At the r2SCAN meta-GGA level, an orthorhombic TiV₂C(021) slab in Cmcm shows a surface energy of 2.6 J/m2.

According to r2SCAN meta-GGA, a tetragonal ThFeIr₂(111) slab in P4/mmm has a work function of 4.1 eV.

At the r2SCAN meta-GGA level, an orthorhombic NbIr(111) slab in Pmma shows a work function of 4.2 eV.

At the r2SCAN meta-GGA level, orthorhombic MnNi₃Ga in Amm2 shows a bulk modulus of 177 GPa.

At the r²SCAN, quasi-harmonic to first order level, rhombohedral La₆UO₁₂ in R3̄ shows a mean linear thermal expansion at 300 K by r2SCAN of 8.9 10⁻⁶/K, a mean linear thermal expansion from 300 to 1000 K by r2SCAN of 9.8 10⁻⁶/K, a mean Grüneisen parameter at 300 K by r2SCAN of 1.59 and a thermal pressure coefficient at 300 K by r2SCAN of 3.33 MPa/K.

At the HSEsol level, orthorhombic Cs₁₆Cu₁₆PoSe₁₅ in Fmm2 shows a formation energy of -0.8 eV/atom.

At the G0W0@r²SCAN level, monoclinic Cd₂Sb₃Br in C2/c shows a calculated band gap by G0W0 of 1.44 eV.

According to RPBE, monoclinic La₂SnTe in C2/c has an adsorption energy of H by RPBE of -0.03 eV.

According to r²SCAN+rVV10, triclinic MnIn₂₄As₇Te₂₄ in P1 has a largest atomic moment of 3.76 μB, a magnetisation of 0.00 T and a lead of parallel spins over the best other order of -21 meV per magnetic atom.

According to r2SCAN meta-GGA, monoclinic MgSn(AsO₄)₂ in C2/m (remark: with most of the surface rearranged) has an elongation of the equilibrium shape of 1.08, a flatness of the equilibrium shape of 1.66, a share of the equilibrium shape on its main form of face of 42 %, a mean surface energy of the equilibrium shape of 0.82 J/m², a formation energy of a 5 nm particle of -1.676 eV per atom and a sphericity of the equilibrium shape of 0.855.

At the r²SCAN, against HSE06's band edges level, an Au atom occupying a Zn lattice site (Au_{Zn}) in B3 ZnO shows a defect's donor level, below the conduction-band bottom of 1.56 eV, a defect's acceptor level, above the valence-band top of 1.72 eV and a defect's deepest level, from the nearer band edge of 0.84 eV.

At the r2SCAN meta-GGA level, hexagonal SrPt₃Cu₂ in P6/mmm (face: (1 0 2)) shows a mean surface energy of the equilibrium shape of 1.57 J/m², a share of the equilibrium shape on its main form of face of 24 %, a flatness of the equilibrium shape of 1, an elongation of the equilibrium shape of 1.09, a sphericity of the equilibrium shape of 0.98 and a formation energy of a 5 nm particle of -0.378 eV per atom.